rSCAN gives CdRuP$_{2}$ (R3m) a mean Fermi velocity of 3.740 10⁵ m/s.

r²SCAN predicts that AlZr (P$\bar{6}$m2) (remark: doubtful) has a mean Fermi velocity of 3.563 10⁵ m/s.

GGA-PBE predicts that LiCu2 (P6/mmm) (remark: doubtful) has a mean Fermi velocity of 9.067 10⁵ m/s.

GGA-PBEsol predicts that TlGaBi$_{2}$ (P4/mmm) (+1.6% uniaxial deformation along [100], cell otherwise fixed) (remark: doubtful) has a mean Fermi velocity of 6.287 10⁵ m/s.

GGA-PBEsol gives barium monosilicide (BaSi) (Cmcm) (remark: doubtful) a mean Fermi velocity of 2.885 10⁵ m/s.

r2SCAN+D3(BJ) predicts that TeSe$_{3}$ (P4/mmm) has a mean Fermi velocity of 12.84 10⁵ m/s.

WC gives ordered In$_{0.5}$Ga$_{0.5}$Se$_{0.5}$Te$_{0.5}$ (P4mm) a mean Fermi velocity of 8.072 10⁵ m/s.

GGA-PBEsol predicts that AuCuSnBi (P3m1) (remark: doubtful) has a mean Fermi velocity of 7.897 10⁵ m/s.

GGA-PBEsol predicts that TaNbRu2 (P4/mmm) (-3% biaxial strain in the (100) plane) (remark: doubtful) has a mean Fermi velocity of 3.404 10⁵ m/s and an energy relative to the unstrained cell of 35.44 meV/atom.

GGA-PBEsol predicts that L10 NiCu (P4/mmm) has a mean Fermi velocity of 2.929 10⁵ m/s, a Drude plasma energy (mean over directions) of 5.841 eV, a Drude plasma energy (in the basal plane) of 6.106 eV, a Drude plasma energy (along c) of 5.271 eV, a resistivity times mean free path, ρλ (mean over directions) of 6.636 10⁻¹⁶ Ω m² and a resistivity times mean free path, ρλ (in the basal plane) of 5.887 10⁻¹⁶ Ω m².

AM05 gives germanium (Ge) (P6$_{3}$/mmc) (remark: doubtful) a mean Fermi velocity of 12.62 10⁵ m/s.

r²SCAN predicts that L12 ScAl3 (Pm-3m) (on the lattice of ScGa3) (remark: doubtful) has a mean Fermi velocity of 8.217 10⁵ m/s.

DFT-LDA gives HfAl3 (Pm-3m) (on the lattice of HfRh3) (remark: doubtful) a mean Fermi velocity of 8.029 10⁵ m/s.

GGA-PBEsol predicts that NbIr (Pmma) (remark: doubtful) has a mean Fermi velocity of 4.165 10⁵ m/s.

WC gives Pt$_{3}$Au (Pm$\bar{3}$m) (in the unit cell of Fe$_{3}$Au) a mean Fermi velocity of 4.845 10⁵ m/s.

DFT-LDA gives barium acetylide (BaC$_{2}$) (P6/mmm) a mean Fermi velocity of 9.071 10⁵ m/s.

GGA-PBE predicts that tellurium (Te) (Pm$\bar{3}$m) (under biaxial strain of -1.2% in the (001) plane) has a mean Fermi velocity of 15.49 10⁵ m/s and a mean in-plane stress, positive in tension of -1.512 GPa.

GGA-PBEsol predicts that CaCuOS (Pmmm) (under 10 GPa) has a mean Fermi velocity of 6.297 10⁵ m/s.

GGA-PBE gives Ir3Pt (Pm-3m) (remark: doubtful) a mean Fermi velocity of 4.362 10⁵ m/s.

DFT-LDA gives ordered MnSe$_{0.5}$Te$_{0.5}$ (P3m1) (remark: not the ground state) a mean Fermi velocity of 1.546 10⁵ m/s and a largest spin moment on one atom of 4.219 μB.

GGA-PBE gives TiMoN$_{2}$ (P$\bar{3}$m1) (in the unit cell of HfMoN$_{2}$) a mean Fermi velocity of 3.230 10⁵ m/s.

GGA-PBE predicts that ordered Hf$_{0.5}$Zr$_{0.5}$N (P$\bar{6}$m2) (under biaxial strain of +0.8% in the (0001) plane) (remark: doubtful) has a mean Fermi velocity of 4.769 10⁵ m/s.

GGA-PBE predicts that yttrium dicarbide (YC$_{2}$) (P6/mmm) (remark: doubtful) has a mean Fermi velocity of 6.439 10⁵ m/s.

GGA-PBEsol gives AuAlO$_{2}$ (P3m1) a mean Fermi velocity of 1.476 10⁵ m/s.

r2SCAN+rVV10 gives ZrMoN$_{2}$ (P$\bar{6}$m2) (under biaxial strain of -1% in the (10$\bar{1}$0) plane) (remark: doubtful) a mean Fermi velocity of 2.574 10⁵ m/s.

r2SCAN+rVV10 predicts that zirconium(I) bromide (ZrBr) (R$\bar{3}$m) (under biaxial strain of +0.8% in the (0001) plane) has a mean Fermi velocity of 1.736 10⁵ m/s.

GGA-PBEsol predicts that NbN (Fm-3m) (remark: doubtful) has a mean Fermi velocity of 8.446 10⁵ m/s.

GGA-PBE predicts that TiCo2Hg (Fm-3m) has a mean Fermi velocity of 2.765 10⁵ m/s, a shear modulus (Hill average) of 48.52 GPa, a Young's modulus (Hill average) of 133.0 GPa, an elastic constant C11 of 208.2 GPa, an elastic constant C12 of 152.5 GPa and an elastic constant C44 of 70.43 GPa.

revPBE gives MgGePBi (R3m) (under 4 GPa) a mean Fermi velocity of 8.511 10⁵ m/s.

WC gives hcp ruthenium metal a mean Fermi velocity of 6.861 10⁵ m/s.

PW91 gives β1-trinickel silicide a mean Fermi velocity of 1.621 10⁵ m/s, a shear modulus (Hill average) of 101.0 GPa, a Young's modulus (Hill average) of 261.1 GPa, an elastic constant C11 of 308.7 GPa, an elastic constant C12 of 160.9 GPa and an elastic constant C44 of 124.5 GPa. Experiment gives it a Young's modulus of 139.3 GPa.

GGA-PBEsol predicts that AlVGe$_{2}$ (R3m) has a mean Fermi velocity of 2.271 10⁵ m/s.